HISS gives the hydrogen–oxygen complex (H_i–O_C) in 4H-SiC (on the hexagonal site of C, net spin 0 μB at charge +3 and 1 μB at charge +2) (remark: one charge is never the lowest (negative U); the pair isn't bound at some charges; one vibration describes it poorly; such barriers missed their lab check, and real ones can be far lower) a height of the crossing point above the initial-state minimum in the configuration coordinate diagram, hole capture at q = +2 of 0.55 eV and a hole capture barrier from Marcus theory (initial charge state +2) of 0.16 eV. r2SCAN on HSE06 geometries gives the magnesium–carbon complex (Mg_Hf–C_O) in orthorhombic hafnium oxide HfO2 (No. 29) (charge +1, spin 1/2, on the O site with 3 Hf at a mean 2.10 Å, about C1 symmetry, nucleus: Hf with 7 O at 2.10 to 2.29 Å, 2.99 Å from the atom with the most spin) (remark: the electron may be partly the host's own) an atomic spin population (Voronoi partitioning) of 0.012 electrons. HSE06 on r2SCAN geometries gives an O atom (bonded to 2 In and 1 Ga; 3.29 Å from the defect) at an O vacancy holding one H (charge +1; as H on metal; the missing O was bonded to 3 In and 1 Zn; nearest metals In at 2.2 Å, In at 2.3 Å, Zn at 2.7 Å, In at 2.7 Å and Zn at 3.6 Å) in amorphous mixed oxide of indium, gallium and zinc in the atomic proportions 10:1:1 (remark: such values missed their lab check; a learned potential made the glass) a ¹⁷O C_Q of 4.68 MHz. r2SCAN+rVV10 gives the reaction O-H* + Ti(NEtMe)4 → O-Ti(NEtMe)3* + HNEtMe (first ligand exchange) on α-cristobalite SiO2(101) with a single-silanol surface concentration of 4.9 × 10¹⁴ cm⁻² (1.63 nm² cell) (remark: the saddle covers only a later part of the step) a change in the slab's outward dipole per supercell on going from the initial surface to the saddle point of 0.89 e Å. r2SCAN+rVV10 + SOC predicts that an extra B atom at an interstitial site inside free-standing monolayer InSe (remark: the same atoms are lower as another defect; such values missed their lab check) has a trap level Et − Ev (+1/0) of 1.08 eV, a trap depth Ec − Et (+1/0) of 0.97 eV, an absolute (+1/0) transition level (vacuum level = 0) of -5.16 eV, a trap level Et − Ev (0/-1) of 1.58 eV, a trap depth Ec − Et (0/-1) of 0.46 eV and an absolute (0/-1) transition level (vacuum level = 0) of -4.66 eV. r2SCAN ΔSCF gives a Hf atom (bonded to 5 O at 2.01 to 2.07 Å; bonded to the added O; 2.8 Å into the amorphous HfO2 from the electrode's outer plane) at O on N's site (0.9 Å outside the electrode's outer plane) in a stack of amorphous HfO2 layer between (001)-oriented TaN electrodes with an additional 4.8 oxygen atoms per square nanometre (remark: atoms' shifts narrowly missed their lab check; one small model of the interface; the stack has a lower, rebuilt form; a final state screened by an electron from the metal, up to 1 eV under the poorly screened one; the oxide's binding energies are probably too high) a ΔEB(Hf 4f) relative to HfF4 vapor (solid referred to the Fermi level, vapor to the vacuum level) of -8.41 eV. r2SCAN+rVV10//rev-vdW-DF2 gives the surface reaction Al(C2H5)2Cl* → Al(C2H5)Cl* + C2H5* on η2 CuAl(001) (Al/Cu termination, b < c < a setting) (remark: the same calculation in rev-vdW-DF2 missed its lab check; no saddle was found on the path) a maximum energy along the proposed reaction path, relative to the adsorbed reactant of 0.27 eV and a maximum energy along the proposed reaction path, relative to the gas-phase reactant of -1.75 eV. rev-vdW-DF2 predicts that Ru(CO)4 adsorbed on Ru/Si-terminated CsCl-type RuSi(110) precovered with 14.4 Si per nm² (0.97 nm² cell) (remark: this method missed its lab check on clean surfaces; an adsorbed state may be short-lived; it may split as it lands) has an E_ads − E_ads(clean surface), positive if weaker of 1.21 eV. ωB97M-V/SMD//B3LYP-D4 predicts that the aqueous cleavage of the Mo-O bond of MoO2(OH)-OMoO2OH (a cluster model of MoO3) by HF2⁻ (no further explicit waters, etchant at 1 mol/L, a path on which the metal first binds the new group) (remark: this method missed its lab check; another path, with a much lower barrier, may be taken instead; the metal has fewer neighbors than in many solids, so may react far more easily than its film; the metal may hold too few waters; with so few waters the barrier may be far off; ωB97M-V's barriers on metals are below measured ones; forms with a further bridge, which can be much lower, were left out) has a ΔG‡ component at 25 °C from the electronic energy in vacuum of 2.0 kJ mol⁻¹, an implicit-solvent correction to the activation free energy at 25 °C of 6.5 kJ mol⁻¹, a ΔZPE term of the free-energy barrier ΔG‡ at 25 °C of 0.6 kJ mol⁻¹, a thermal correction to ΔH‡ at 25 °C (ZPE not included) of -1.5 kJ mol⁻¹ and a ΔG‡ − ΔH‡ at 25 °C (entropic term, −TΔS‡) of 3.7 kJ mol⁻¹. r2SCAN+rVV10 gives zinc-blende-type GaN alloyed with Sr and Ge at cation fractions of 4.17% and 4.17%, respectively (stress-free, one quasi-random Ga44Sr2Ge2N48 cell) (remark: not checked against measurements) an energy above the wurtzite phase of 32.4 meV per formula unit. r2SCAN gives R3m-phase InGaZnO4 doped on the O site at Br/(Br + O) = 6.25 at.% (3.1×10²¹ Br atoms/cm³) (crystal with Ga and Zn in separate layers, periodic array of neutral dopants, site beside 1 Ga and 3 Zn, at the undoped r2SCAN lattice, site symmetry 3m, no spin-orbit coupling) (remark: not checked against measurements; the structure may be peculiar to so small a cell; the mass is rough, as the band is strongly mixed) a relative band velocity at EF (doped/undoped, with the dopant-array band-folding correction) of 0.94. r2SCAN predicts that a Ga atom (bonded to 4 O; 3.66 Å from the defect) at an O vacancy (charge 0; the missing O was bonded to 3 Ga; nearest metals Ga at 1.5 Å, Ga at 1.6 Å, Ga at 2.8 Å, Ga at 3.1 Å and Ga at 3.7 Å) in amorphous Ga-Zn mixed oxide with a molar Ga-to-Zn ratio of 5:1 (remark: not checked against measurements; a learned potential made the glass; with the core hole its sign may differ) has an initial-state Ga 1s core-level shift (CLS) from the mean Ga binding energy in the defect-free film of -0.21 eV and a defect-induced initial-state shift in the Ga 1s binding energy of the same atom of -0.03 eV. HSE06 gives Mn on Ga's site next to interstitial H in wurtzite GaN (P63mc) (charge 0, spin 5/2, about C3v symmetry, nucleus: Mn with 1 H at 1.90 Å and 4 N at 2.00 to 2.46 Å, part of the defect and with the most spin) an atomic spin population (Voronoi partitioning) of 4.414 electrons, a s-projected spin magnetization within the atom's PAW sphere of 0.049 electrons, an integrated p spin density inside the atomic PAW sphere of 0.066 electrons and a d-orbital spin population in the atom's PAW sphere of 4.230 electrons. r2SCAN predicts that a Zn atom (bonded to 5 O; to 4 O without the defect; 3.13 Å from the defect) at an O vacancy (charge 0; the missing O was bonded to 2 Ga and 1 Zn; nearest metals Ga at 1.3 Å, Ga at 1.5 Å, Zn at 3.1 Å, Ga at 3.9 Å and In at 3.9 Å) in low-density amorphous InGaZnO4 (5.24 g/cm³) (remark: not checked against measurements; a learned potential made the glass; with the core hole its sign may differ) has an initial-state Zn 1s core-level shift (CLS) from the mean Zn binding energy in the defect-free film of 0.02 eV and a defect-induced initial-state shift in the Zn 1s binding energy of the same atom of 0.10 eV. PBEsol + Landauer transport predicts that Zn at the Σ11 (332)[1-10] symmetric tilt grain boundary in fcc Cu (substituting for Cu, 0.83 solute atoms per nm²) (remark: the same calculation in r2SCAN missed its lab check on pure metals' clean boundaries; may not be converged) has an added area-specific resistance vs. the undoped boundary of -0.005 fΩ m², a specific resistance (resistance × area) of 0.177 fΩ m², an electron reflection coefficient R (mean) of 16.5 % and a Landauer–Büttiker conductance per unit area of 0.9362 ×10¹⁵ S/m². r2SCAN on r2SCAN+rVV10 geometries gives a surface Ta atom (bonded to H and 5 N; 0.5 Å below the adsorbate-free surface's top heavy atom) beside reacted HI (split into I (on Ta) and H (on Ta)) on uncovered, distorted (100) face of TaN in its cubic phase (coverage 0.65 per nm²) (remark: the thin slab distorts; the surface is metastable, as it has a lower form; other products may be lower) an atoms-in-molecules (AIM) charge on Ta in the ground state of 2.02 e and a Bader charge on core-ionised Ta, counting the hole's positive charge of 1.48 e. HSE06-D3(BJ)//r2SCAN+rVV10 predicts that the reaction Zr* + 4 F* + 2 Htfac(g) → Zr vacancy + ZrF2(tfac)2(g) + 2 HF(g) (tfac = trifluoroacetylacetonate) at a top Zr atom (originally bonded to 6 F; already out on the surface, 6.4 Å from its lattice site) on fluorinated monoclinic ZrO2(-111), with 18.0 F per nm² (in a rebuilt form of the surface, 1.33 nm² cell) (remark: r2SCAN+rVV10 missed its lab check on which materials etch; the surface has many rebuilt forms, and lower ones may exist; the surface is metastable, as it has a lower form) has an overall energy of reaction per atom etched of 2.09 eV. HSE06-D3(BJ)//r2SCAN+rVV10 predicts that the etch step HBr(g) → Br (on 2 Zn) + H (on 1 O), with the surface's O-Zn formed, and F-Zn and O-Zn parted (HBr splitting its H-Br bond, starting over Zn and O) on wurtzite ZnO(10-10) fluorinated to 11.9 F nm⁻² (1.34 nm² cell) (remark: not checked against measurements; the surface is metastable, as it has a lower form) has a ΔE_ads prior to reaction (< 0 when bound) of -0.34 eV and a ΔE_rxn from isolated reactants to product of -1.28 eV. r2SCAN gives polar orthorhombic (Pca21) ZrO2 with La on 6.25% of the cation sites and compensating vacancies on 1.56% of the O sites (clamped to the polar phase's (001) plane at +1% biaxial strain, in its own lowest orientation, one quasi-random Zr30La2O63 cell) (remark: not checked against measurements) a minimum pseudocubic lattice parameter of 5.079 angstrom, an intermediate edge length of the pseudocubic cell of 5.150 angstrom and a pseudocubic long-axis length of 5.370 angstrom. r2SCAN on HSE06 geometries gives substitutional zinc on the germanium site (Zn_Ge) in rutile GeO2 (No. 136) (charge +1, spin 3/2, about C2h symmetry, nucleus: O with 2 Ge at 1.86 Å and 1 Zn at 1.95 Å, 2.84 Å from the atom with the most spin, mean of 2 alike) an electric quadrupole interaction constant eQV_zz/h of O-17 of 7.23 MHz and an atomic spin population (Voronoi partitioning) of 0.111 electrons. HSE06 gives the vacancy–hafnium complex (V_Al–Hf_Al) in sapphire (Al2O3) (in its lowest form at each charge) (remark: not checked against measurements) a lowest eigenvalue of the elastic dipole tensor in charge state -2, with the Fermi level at the VBM (positive for lattice expansion) of 18.5 eV, an intermediate principal double-force moment of the defect (elastic dipole, positive = expansive), charge -2, Fermi level at the top of the valence band of 20.4 eV and a P_max(q = -2, EF = E_VBM), largest eigenvalue of the elastic dipole tensor (positive = expansion) of 29.2 eV. PBEsol gives adsorbed atomic F on the (100) surface of TiN (Fm-3m) (unreconstructed, with the step along [010], on the vicinal (501) surface with terraces 10.5 Å wide, one F per 8.4 Å of step) (remark: the same calculation in r2SCAN+rVV10 missed its lab check) an E_terrace − E_step (total energies at the most stable site of each kind, positive if the step is preferred) of 0.88 eV, a change in step energy per unit length on moving F from the terrace to the step of -105 meV/Å, a log₁₀ of the step/terrace Boltzmann population ratio per site at 25 °C (lowest-energy site of each, dilute limit) of 14.9, a log₁₀ of the step/terrace Boltzmann population ratio per site at 200 °C (lowest-energy site of each, dilute limit) of 9.4 and a log₁₀ of the step/terrace Boltzmann population ratio per site at 400 °C (lowest-energy site of each, dilute limit) of 6.6. r2SCAN ΔSCF gives an O atom (neighbours Ga at 1.85 Å (which has 4 O), Ga at 1.91 Å (5 O), Ga at 2.00 Å (4 O); 2.62 Å from the defect) at interstitial H (charge -1; as H on metal; nearest metals Ga at 1.6 Å, Ga at 2.5 Å, Ga at 2.9 Å, Ga at 3.0 Å and Ga at 3.2 Å) in amorphous Ga-Zn mixed oxide with a molar Ga-to-Zn ratio of 2:1 (remark: not checked against measurements; a learned potential made the glass; usually not the lowest form at this charge; without the cell's charged background, about 0.2 eV higher per unit of positive charge) an O 1s XPS binding energy shift vs. the mean over O atoms in the defect-free film of -0.03 eV. r2SCAN gives the scandium–boron complex (Sc_Al–B_Al) in aluminum nitride AlN (charge 0) (remark: such values missed their lab check) a N 1s binding energy shift relative to defect-free bulk in the initial-state approximation (single atom 1.0 Å from the defect centre) of 0.05 eV, an initial-state N 1s BE shift vs. pristine bulk (one atom at 2.3 Å from the defect center, lower-valued of 2 distinct environments there) of 0.29 eV, an initial-state N 1s core-level shift (CLS, binding-energy scale) from pristine bulk for one atom in the shell 2.3 Å from the defect center, higher in value of the shell's 2 site classes of 0.38 eV, an initial-state N 1s BE shift vs. pristine bulk (one atom at 2.6 Å from the defect center, lower-valued of 2 distinct environments there) of -0.28 eV, an initial-state N 1s core-level shift (CLS, binding-energy scale) from pristine bulk for one atom in the shell 2.6 Å from the defect center, higher in value of the shell's 2 site classes of -0.13 eV and a N 1s binding energy shift relative to defect-free bulk in the initial-state approximation (single atom 3.1 Å from the defect centre) of 0.30 eV. HSE06 ΔSCF on r2SCAN geometries gives an O atom (neighbours Zn at 1.96 Å (which has 4 O), Zn at 1.99 Å (3 O), In at 2.11 Å (5 O), In at 2.46 Å (6 O); 3.05 Å from the defect) at interstitial H (charge -1; as H on metal; nearest metals Zn at 1.6 Å, Zn at 1.7 Å, Ga at 3.0 Å, Ga at 3.1 Å and Zn at 3.6 Å) in amorphous In-Ga-Zn oxide (In:Ga:Zn = 1:1:4) (remark: not checked against measurements; a learned potential made the glass; usually not the lowest form at this charge; without the cell's charged background, about 0.2 eV higher per unit of positive charge) an O 1s XPS binding energy shift vs. the mean over O atoms in the defect-free film of -0.29 eV. r2SCAN predicts that an unsupported 2.84-nm-thick nanosheet with (111) faces, made of cubic Al2Sc intermetallic (No. 227) (25 atomic layers, both faces Al-terminated and cut 1.64 Å above the next Sc layer) (remark: this method missed its lab check on elements' work functions) has an electron work function of 4.38 eV. r2SCAN gives an O atom (bonded to 1 In and 3 Zn; 2.91 Å from the defect) at an O vacancy (charge +2; the missing O was bonded to 1 In and 3 Zn; nearest metals Zn at 2.0 Å, Zn at 2.2 Å, Zn at 2.5 Å, In at 2.6 Å and In at 3.3 Å) in amorphous In-Zn mixed oxide with a molar In-to-Zn ratio of 1:5 (remark: such values missed their lab check; a learned potential made the glass) a ¹⁷O C_Q of 2.48 MHz and an asymmetry ηQ of the quadrupole coupling tensor of 0.82. optB88-vdW//rev-vdW-DF2 predicts that the surface reaction CH3OH(ads) → CH3O(ads) + H(ads) on Ir(211) precovered with 1.6 ethylcyclopentadienyl groups per nm² (1.82 nm² cell) (remark: the same calculation in rev-vdW-DF2 missed its lab check on clean surfaces' barriers; any barrier to entering the layer is left out) has a transition-state energy relative to the gas-phase reactant of -0.40 eV. PBEsol predicts that Br at the coincidence interface of Mo(001) with TiN(001) (one solute atom per 0.79 nm², matched at 8:9 surface cells, rotated by 45°, TiN strained by -0.7% and -0.7%) (remark: the same calculation in r2SCAN missed its lab check; an idealized interface, with no sites tried inside the TiN) has a change in ideal work of separation per segregant atom, Rice-Wang thermodynamic model, segregant on the TiN fracture surface (negative if embrittling) of -2.46 eV. r2SCAN ΔSCF gives Hf on Y's site next to a vacancy of O in cubic Y2O3 (Ia-3) (charge -1, on the Y site with 6 O at 2.25 to 2.33 Å, atom: Y with 5 O at 2.26 to 2.33 Å, 2.3 Å from the defect) (remark: such values missed their lab check, which had only other elements) an initial-state contribution to the Y 3d core-level shift relative to the same site in the perfect crystal of -0.13 eV. r2SCAN gives an O atom (bonded to 1 Ga and 2 Zn; 3.14 Å from the defect) at an O vacancy holding one H (charge +1; as H on metal; the missing O was bonded to 1 Ga and 3 Zn; nearest metals Ga at 1.8 Å, Zn at 2.0 Å, Zn at 2.3 Å, Zn at 2.8 Å and Ga at 3.4 Å) in amorphous mixed oxide of indium, gallium and zinc in the atomic proportions 1:3:6 (remark: not checked against measurements; a learned potential made the glass; without the cell's charged background, about 0.2 eV higher per unit of positive charge; with the core hole its sign may differ) an initial-state O 1s core-level shift (CLS) from the mean O binding energy in the defect-free film of 0.30 eV and a defect-induced initial-state shift in the O 1s binding energy of the same atom of 0.10 eV. LAK on r2SCAN geometries predicts that an O atom (bonded to 1 In and 2 Ga; 2.72 Å from the defect) at an O vacancy (charge 0; the missing O was bonded to 1 In and 2 Ga; nearest metals Ga at 1.6 Å, Ga at 2.1 Å, In at 2.2 Å, Ga at 3.0 Å and Ga at 3.3 Å) in amorphous In-Ga mixed oxide with a molar In-to-Ga ratio of 1:5 (remark: such values missed their lab check; a learned potential made the glass) has a ¹⁷O C_Q of -4.32 MHz.